Calculated properties

| Compound | Space group | Case | measured | Theory | Remark | Result |
|---|---|---|---|---|---|---|
| orthorhombic intermetallic Ta$_2$NiPd$_3$Au$_2$ | C222, orthorhombic | - | - | DFT-PBEsol | - | DOS within ~0.4 eV of E$_F$ 0.609 states/eV per atom; G$_{VRH}$ 78.07 GPa; polycrystalline Young's modulus (Hill) 210.5 GPa; ω$_{max}$(Γ) of the simulation cell 218.1 cm-1; energy of mixing ΔE$_{mix}$ (reference states: TaPd$_2$Au and TaNi$_2$Au, both in space group I4/mmm) 22.46 meV atom⁻¹; VRH Poisson's ratio 0.348 |
| orthorhombic cesium sodium fluoride CsNa$_2$F$_3$ | Immm, orthorhombic | Br incorporated on the F sublattice (Br$_\text{F}$) (6-fold site), substituted fraction x = 1/15 | - | r²SCANh | - | theoretical largest spacing between adjacent energy levels near the Fermi level 6.531 eV; theoretical highest occupied to lowest unoccupied eigenvalue gap 6.531 eV |
| Ca2Pd6Ge3 | P-62m | - | - | DFT-PBEsol | - | heat of formation -0.65 eV atom⁻¹ |
| BaTlO6I | P312 | - | - | DFT-HSE06 | - | unit cell dimension a 5.552 Å; unit-cell edge length c 5.616 Å |
| NiAs-type BaO | P63/mmc | (10-10) surface, 13.0 Å film | bulk BaO (Fm-3m): band gap = 4.2 eV (single crystal) | HISS | - | theoretical bandgap energy 2.21 eV |
| orthorhombic molybdenum tungsten nickel phosphide MoW$_2$Ni$_3$P$_3$ | Amm2, orthorhombic | - | - | DFT-HSE06 | - | DOS within ~0.4 eV of E$_F$ 0.430 states/eV per atom; energy of mixing ΔE$_{mix}$ (reference states: WNiP and MoNiP, both in space group P-62m) -3.885 meV atom⁻¹ |
| tetragonal cesium manganese arsenide CsMnAs | P4/nmm, tetragonal | - | - | DFT (LDA) | - | max. atomic spin moment m$_s$ 3.154 Bohr magnetons |
| monoclinic manganese cobalt oxide MnCoO$_4$ | C2/m, monoclinic | - | - | r²SCAN+D3(BJ) | - | heat of formation -1.48 eV atom⁻¹ |
| Pb2CdSeTe2 | P3m1 | (11-20) surface, 8.7 Å film | - | DFT-HSE06 | - | mean nearest-neighbour distance 2.851 Å; slab thickness d between the centres of the outermost atoms 7.612 Å; separation of the closest pair of atoms 2.635 Å |
| orthorhombic barium magnesium sulfide BaMg$_2$S$_3$ | Immm, orthorhombic | - | - | MACE-MPA-0 (machine-learned potential) | - | G$_{VRH}$ 29.87 GPa; polycrystalline Young's modulus (Hill) 75.45 GPa; VRH Poisson's ratio 0.263; polycrystalline longitudinal sound velocity 5.306 km/s; aggregate shear-wave velocity V$_S$ 3.009 km/s; θ$_D$ from the mean sound velocity 346.9 K |
| monoclinic Ge$_{11}$Si | C2, monoclinic | As incorporated on the Ge sublattice (As$_\text{Ge}$) (site 1 of 6), substituted fraction x = 1/44 | - | rev-vdW-DF2 | doubtful: it includes the strain energy of another functional's geometry | energy of substitution 0.07 eV |
| orthorhombic In$_5$N$_2$PAs$_2$ | Imm2, orthorhombic | neutral In-site vacancy (V$_\text{In}$) (next to 2 As and 2 P), calculated in a cell of 30 atoms | - | DFT-r2SCAN | - | average outward relaxation of the first-neighbor shell around the defect -0.460 Å; maximum host-atom displacement Δr$_{max}$ 0.542 Å |